Simulation summary

We ran hybrid DFT (HSE06) on a Si vacancy near the interface of nitrided SiO2 on Si0.75Ge0.25(110) strained to Si (8.5 Å into the Si0.75Ge0.25 from interface 1, at a site bonded to 3 Ge + 1 Si) (remark: one site in one model; this method missed its lab check) and found that its vertical transition level relative to the valence band maximum of Si0.75Ge0.25, q = 0 → -1 is 0.68 eV, its E_relax after vertical transition (0 → -1) is 0.15 eV, its vertical transition level relative to the valence band maximum of Si0.75Ge0.25, q = -1 → 0 is 0.34 eV, its E_relax after vertical transition (-1 → 0) is 0.19 eV and its ΔQ = (Σ m_i ΔR_i²)^½ between charge states 0 and -1 is 12.7 amu^½ Å.